Calculated properties

According to EAM (force field), the (0001) surface of Cu6Al [R-3m] (14.3 Å film) has a surface energy of 1.50 J/m2.
According to DFT (r2SCAN), the (11-20) facet of rhombohedral MgTi3O6 [R-3, #148] (7.7 Å slab) has a surface energy of 1.43 J/m2.
According to DFT-PBEsol, the (100) facet of tetragonal uranium nitride chloride [P4/nmm, #129] (15.3 Å slab) has a surface energy of 1.03 J/m2.
At the PET-OMat-S (machine-learned potential) level, the (10-10) facet of hexagonal TaFeB [P-62m, #189] (15.3 Å slab) shows a surface energy of 3.53 J/m2.
At the optPBE-vdW level, the (110) surface of TaMn [Pm-3m] (6.4 Å film) (remark: doubtful: it includes the strain energy of another functional's geometry) shows a surface energy of 3.01 J/m2.
According to DFT (r2SCAN), the (11-20) facet of hexagonal Ba3SnN [P63/mmc, #194] (7.6 Å slab) has a surface energy of 0.49 J/m2.
According to SCAN+rVV10, the (11-20) facet of hexagonal MgCuP [P63mc, #186] (11.8 Å slab) (remark: doubtful: it includes the strain energy of another functional's geometry) has a surface energy of 1.01 J/m2.
At the DFT-PBEsol level, the (110) facet of tetragonal ZrPd5Zn4 [P4/mmm, #123] (8.5 Å slab) shows a surface energy of 1.55 J/m2.
At the GAM level, the (11-20) facet of hexagonal Ru5Ni3 [P-6m2, #187] (5.3 Å slab) (remark: doubtful: it includes the strain energy of another functional's geometry) shows a surface energy of 3.02 J/m2.
According to hybrid DFT (HSE06), the (001) surface of UMoC2 [Pnma] (11.0 Å film) (remark: doubtful: it includes the strain energy of another functional's geometry) has a surface energy of 3.27 J/m2.
According to r2SCAN+D3(BJ), the (110) surface of Nb8V2Mo [C2/m] (8.7 Å film) has a surface energy of 3.05 J/m2.
At the PET-OMAD-S+D3(BJ) (machine-learned potential) level, the (11-20) facet of trigonal KMgSbCl6 [P312, #149] (10.0 Å slab) shows a surface energy of 0.31 J/m2.